Formula & Symmetry & Case & Method & Remark & Result \\
\hline
beta-silicon nitride & - & P–vacancy complex (PSi–VN), at the N site with 3 Si neighbors (average distance 1.74 Å), spin moment 1 μB in the -1 charge state and 0 μB in the -2 charge state & r2SCAN & one charge is never the lowest (negative U); other motions may carry the capture; the carrier changes its orbital on the way; such barriers missed their lab check, and real ones can be far lower & Marcus capture barrier (hole capture at charge -2) 1.02 eV \\
alpha-Al2O3 & R-3c & interstitial Cu, net spin 1 μB at charge +2 and 0 μB at charge +1 & r2SCAN & such barriers missed their lab check, and real ones can be far lower & Marcus capture barrier (electron capture at charge +2) 2.49 eV; Marcus capture barrier (hole capture at charge +1) 0.10 eV \\
rutile TiO2 & P42/mnm & F on O's site, net spin 0 μB at charge +1 and 1 μB at charge 0 & HSE06 & depends on the cell's size; the host also self-traps holes; from an extrapolated curve; such barriers missed their lab check, and real ones can be far lower & Marcus capture barrier (hole capture at charge 0) 1.15 eV \\
c-indium oxide & - & Mg–vacancy complex (MgIn–VO), In site with O coordination number 6 and average bond distance 2.19 Å, supercell moment 1 μB for charge +2, 0 μB for charge +1, metastable atomic arrangement for charge +1 & r2SCAN & one charge would lose its carrier to a band; depends on the cell's size; the host also self-traps holes; from an extrapolated curve; such barriers missed their lab check, and real ones can be far lower & Marcus capture barrier (hole capture at charge +1) 0.29 eV \\
germanium & - & C–N complex (CGe–NGe), overall spin moment 0 μB when the defect charge is -1, 1 μB when it is -2, metastable arrangement when it is -1 & DD-r²SCAN & it has rearranged away from the named sites; one charge is never the lowest (negative U); depends on the cell's size; such barriers missed their lab check, and real ones can be far lower & Marcus capture barrier (electron capture at charge -1) 0.39 eV \\
ZrSiO4 & I41/amd & vacancy of Zr, net spin 2 μB at charge +2 and 1 μB at charge +1 & DD-r²SCAN & a real capture probably passes through an excited state; such barriers missed their lab check, and real ones can be far lower & Marcus capture barrier (hole capture at charge +1) 0.00 eV \\
4H-silicon carbide & P6$_3$mc & B–Mg complex (BSi–MgSi), kk configuration on Si sites, total magnetic moment 3 μ_B for q = 0 and 2 μ_B for q = -1, metastable configuration for q = -1 & r2SCAN & the spin is unsure; such barriers missed their lab check, and real ones can be far lower & Marcus capture barrier (hole capture at charge -1) 0.05 eV \\
β-gallium oxide & C2/m & Ti–vacancy complex (TiGa–VO), mean bond lengths 2.00 Å to the 6 O neighbours of the Ga site and 1.87 Å to the 3 Ga neighbours of the O site, net magnetization 1 μB at charge +2 and 0 μB at charge +1, metastable configuration of charge +2 & HSE06 & one charge is never the lowest (negative U); the pair isn't bound at some charges; such barriers missed their lab check, and real ones can be far lower & Marcus capture barrier (electron capture at charge +2) 0.28 eV \\
baddeleyite (zirconia) & - & substitutional Se impurity at the O site (SeO), O site with Zr coordination number 4 and average bond distance 2.21 Å, supercell moment 0 μB for charge +6, 1 μB for charge +5, metastable atomic arrangement for charge +6 & DD-r²SCAN & it has rearranged away from the named sites; one charge is never the lowest (negative U); an unsure charge correction; other motions may carry the capture; the carrier changes its orbital on the way; one vibration describes it poorly; such barriers missed their lab check, and real ones can be far lower & Marcus capture barrier (electron capture at charge +6) 0.48 eV \\
MgO & Fm-3m & C on O's site, net spin 3 μB at charge +1 and 2 μB at charge 0 & HISS & the carrier changes its orbital on the way; such barriers missed their lab check, and real ones can be far lower & Marcus capture barrier (electron capture at charge +1) 2.23 eV; classical capture barrier from the configuration-coordinate curves (hole capture at charge 0) 0.70 eV; Marcus capture barrier (hole capture at charge 0) 0.62 eV \\
gallium nitride & - & Fe–vacancy complex (FeGa–VGa), total spin moment of 3 μB in the +1 charge state and 2 μB in the 0 charge state & HISS & the spin is unsure; may be a broken-symmetry spin state; the carrier's state changes on the way, so the curve is extrapolated; the carrier changes its orbital on the way; such barriers missed their lab check, and real ones can be far lower & Marcus capture barrier (electron capture at charge +1) 1.78 eV \\
monoclinic hafnium oxide & P2$_1$/c & W–vacancy complex (WHf–VO), at the O site with 3 Hf neighbors (average distance 2.08 Å), spin moment 3 μB in the -1 charge state and 2 μB in the -2 charge state & r2SCAN & the spin is unsure; the carrier changes its orbital on the way; such barriers missed their lab check, and real ones can be far lower & Marcus capture barrier (electron capture at charge -1) 0.03 eV \\